First-principles data

We ran HSE06//r²SCAN+rVV10 on the reaction 1/2 O2(g) → O(surface) on O-covered 4H-SiC(112̄0) (bare starting surface, 0.9 O nm⁻²) (1.07 nm² slab cell) (remark: r2SCAN+rVV10 missed its lab check on metals; a rebuilt layer, which a real surface needn't reach; this coverage is unstable against its neighbours, or a lower structure was missed) and found that its coverage-averaged reaction energy, 0 → this coverage is -2.60 eV. When an ordered alloy with Rh substituting for 1 of 16 Mo atoms in Mo [Im3̄m, cubic] (neutral Mo₁₅Rh supercell, space group Pm-3m) is calculated with r2SCAN, the average cell edge a reduced to the host unit cell is 3.145 Å. When a magnesium-for-gallium substitution in GaN (charge -1, C3v symmetry, local vibrational mode: the 2nd highest of 2, in a phonon gap) is calculated with RPBE at r²SCAN's lattice (remark: its lab check passed, but had no case like this), the ω_harm is 360 1/cm. When perfect 60° dislocation with an interstitial Hf at its core, in Si [Fd3̄m, cubic] (Burgers vector 1/2⟨110⟩, line along ⟨110⟩, glide plane (111), core structure: glide set, with a 5/7 ring and its core atoms paired along the line, one defect per 15.4 Å of line) is calculated with r2SCAN (remark: this method missed its lab check), the defect–dislocation binding energy at EF = EV + 0.21 eV, positive for attraction is 1.39 eV and the defect–dislocation binding energy at EF = EV + 0.34 eV, positive for attraction is 1.41 eV. When Ti on Si's site next to a vacancy of N in β-Si3N4 [P63/m] (on the N site with 3 Si neighbours at a mean 1.73 Å, net spin 0 μB at charge +3 and 1 μB at charge +2, in a metastable form at charge +2) is calculated with HISS (remark: it has rearranged away from the named sites; one charge is never the lowest (negative U); such barriers missed their lab check, and real ones can be far lower), the hole capture barrier Eb (classical, CCD, initial charge state q = +2) is 0.15 eV and the nonradiative hole capture barrier in the Marcus approximation, charge state +2 before capture is 0.15 eV. We ran r²SCAN+rVV10 on r²SCAN geometries on (101) cleavage of TiAl₃ [I4/mmm, tetragonal] (D0₂₂ lattice, cleaved along a stepped path, 5.06 Å by 7.40 Å cell, included angle 73°) (remark: not checked against measurements; r2SCAN probably overstates the clean faces' magnetism) and found that its relaxed work of separation W_sep for the lowest-energy structure found with r2SCAN (both surfaces combined) is 4.11 J m⁻². When B on N's site in Ta3N5 [Cmcm] (on the 4c site with 4 Ta neighbours at a mean 2.14 Å) is calculated with r2SCAN (remark: a lower state may be missing), the N_unpaired (q = +4) is 0.0. We ran rev-vdW-DF2//r²SCAN+rVV10 on the etch step (*Ge)3GeBr + H2O(g) → (*Ge)2GeBr(OH) + *GeH (H2O breaking the Ge-Ge back bond) on Ge(111) with every top Ge atom bearing a single Br (1.25 nm² slab cell) (remark: not checked against measurements) and found that its initial-state adsorption energy E_ads (negative values indicate binding) is -0.13 eV and its reaction energy with the separated reactants as the zero of energy is 1.34 eV. We ran LAK on r²SCAN geometries on a Zn atom (bonded to 4 O; 3.74 Å from the defect) at an O vacancy with one H 2.7 Å away (charge -1; as H on metal; the missing O was bonded to 1 In, 1 Ga and 1 Zn; the metals nearest to the vacant site are Ga at 1.6 Å, Zn at 1.7 Å, In at 2.3 Å, Zn at 3.2 Å and Zn at 3.7 Å) in a-In–Ga–Zn–O with cation ratio In:Ga:Zn = 5:1:6 (remark: such values missed their lab check; a learned potential made the glass; it may ionize in a larger cell; metals trap two of the electrons, and in HSE06 such forms are almost never as stable as charge +1) and found that its zinc-67 quadrupolar coupling C_Q is 28.9 MHz. We ran BEEF-vdW on rev-vdW-DF2 geometries on an ordered monolayer of the thiol C4H10S (R-SH → RS* + H*, R = butyl, H* on a surface anion) on bare tetragonal SrTiO3(001), TiO2-ended (molecular coverage 3.3 nm⁻², 1 per periodic cell) (remark: this kind of calculation missed its lab check; such changes were mostly too negative) and found that its ΔΦ (vacuum level shift, no band bending) is 0.34 eV. When Ti on Mo's site in MoP [P-6m2] is calculated with r2SCAN, the Bader charge on Ti is 1.42 e, the μ(Ti) is 0 μB, the V_rel is 1.3 Å3, the minimum Ti-P distance is 2.46 Å and the minimum Ti-Mo distance is 3.19 Å. When a titanium-for-magnesium substitution in MgAl₂O₄ spinel is calculated with HSE06 (remark: this method missed its lab check on levels), the PL FWHM (300 K, hole capture, initial charge +1) is 0.87 eV. When an aluminum-for-silicon substitution in zircon (ZrSiO₄) (charge 0, spin 1/2, about Cs symmetry, nucleus: Si with 4 O at 1.62 to 1.64 Å, 3.98 Å from the atom with the most spin) is calculated with HSE06 (remark: a lower, rearranged state exists), the spin density integrated over the atom's Voronoi cell is 0.000 electrons. When the gas-phase protolysis PtH(MeCp)(CH3)2 + H2 → PtH2(MeCp)(CH3) + CH4 is calculated with ωB97M-V//ωB97X-D3(BJ), the Eckart κ(T) for the highest transition state at T = 100 °C is 1.9, the Eckart κ(T) for the highest transition state at T = 200 °C is 1.4, the Eckart κ(T) for the highest transition state at T = 300 °C is 1.3 and the Eckart κ(T) for the highest transition state at T = 400 °C is 1.2. We ran rev-vdW-DF2 on the reaction Rh(acac)(CO)2* + H* → Rh(CO)2* + Hacac* on Rh(100) (Hacac: acetylacetone (enol), acac: acetylacetonate) (remark: DFT didn't follow the whole path) and found that its transition-state Rh–O bond length for the bond being broken is 2.31 Å, its O-H bond length in the transition state (forming bond) is 1.35 Å, its ν‡ (magnitude of the imaginary frequency, fixed slab) is 1198 1/cm, its net Bader charge of the adsorbate at the transition state is -0.71 e and its E_ZPE(TS) − E_ZPE(IS) is -0.09 eV. We ran PBEsol ΔSCF on r²SCAN+rVV10 geometries on a C atom (bonded to 3 H and N; C-N 1.51 Å) of intact adsorbed SiMe3(NMe2) on AlN(0001) with 75% F coverage relative to the top-layer Al sites (adsorbate coverage of 1.00 per nm²) (remark: not checked against measurements; the slab has an unscreened polarization field; a bond of the surface opens) and found that its C 1s BE shift referenced to C attached to 3 H and one N in TMSDMA vapor is 0.37 eV.